DFT results

We ran HSE06 hybrid DFT on BaCaMgBi2 (space group Cmc2_1) and found that its calculated direct gap Eg^dir is 0.91 eV, its calculated band-gap energy (incl. SOC) is 0.11 eV and its calculated minimum direct band gap with spin-orbit coupling is 0.49 eV.